Simulation summary

Ta2Ge in I4/mcm, neutral N interstitial, 24-atom cell; r2SCAN+SOC; electronic DOS in a window of about ±0.4 eV centered on the Fermi energy: 0.484 states/eV per atom
RuSrBa2O6 in R-3, N atom occupying an O lattice site, 1 in every 24 substituted; DFT-r2SCAN (remark: not the ground state); electronic DOS in a window of about ±0.4 eV centered on the Fermi energy: 0.296 states/eV per atom; spin polarisation in the vicinity of the Fermi level: 94.09 %; net spin magnetization integrated over the cell: 7 μ_B; maximum local spin moment: 1.257 μ_B
IrCs2ClBr5 (100) in I4mm, film thickness 14.7 Å; DFT (LDA); electronic DOS in a window of about ±0.2 eV centered on the Fermi energy: 0.933 states/eV per atom; spin polarisation in the vicinity of the Fermi level: -56.77 %; maximum local spin moment: 0.569 μ_B
Au8Ti in I4/mmm, Pd atom occupying an Au lattice site (next to 11 Au and 1 Ti), 1 in every 24 substituted; DFT-HSE06; electronic DOS in a window of about ±0.4 eV centered on the Fermi energy: 0.509 states/eV per atom
MoVC (11-20) in P3m1, film thickness 4.4 Å; DFT-PBEsol; surface energy σ: 3.66 J/m^2
CuMnO2 in I4122; DFT-HSE06; E_f: -1.13 eV per atom
Mo3Nb3CN5 in P3m1, P atom occupying a C lattice site, 1 in every 4 substituted; DFT-r2SCAN; lattice constant a: 2.965 Å; lattice constant c: 16.68 Å; average distance from the impurity site to the 6 nearest atoms: 2.320 Å; atomic volume change ΔΩ/Ω0: 1.917 %
HfZr4Se10 in C2/m, neutral Se vacancy (site 3 of 5), 30-atom cell; r2SCAN+D3(BJ); average displacement of first-nearest-neighbor atoms away from the defect site: 0.365 Å; maximum host-atom displacement: 0.390 Å
ZnCu6Pt in P-6m2, Au atom occupying a Cu lattice site (site 1 of 2), 1 in every 18 substituted; AM05; electronic DOS in a window of about ±0.4 eV centered on the Fermi energy: 0.346 states/eV per atom
Hg4MgS3Se2 in F222; PET-OMat-S (machine-learned potential); V/N: 27.7 Å^3/atom
Ti3InS6 in P-3m1; vdW-DF2; electronic DOS in a window of about ±0.4 eV centered on the Fermi energy: 0.408 states/eV per atom
Co4Ge6SnSi in Cm; DFT-r2SCAN; V/N: 14.5 Å^3/atom
InCrFBr2 in P4/mmm, neutral In vacancy, 30-atom cell; PBEsol+DMFT; max. long-lived d moment (PM state): 3.826 μ_B; largest instantaneous d-shell magnetic moment: 3.879 μ_B
Ga4Zn7Ag in P-3m1, Li atom occupying an Ag lattice site, 1 in every 4 substituted; optB88-vdW (remark: doubtful: it includes the strain energy of another functional's geometry); substitution energy: -0.50 eV
CuAuNi2 in P4mm; DFT-PBEsol; polycrystalline longitudinal elastic wave velocity vl: 4.551 km/s; transverse acoustic velocity vT in polycrystalline form: 2.057 km/s; Debye characteristic temperature from elastic data: 298.8 K
AgScCa2Te4 in P2/m; TPSS; V/N: 29.5 Å^3/atom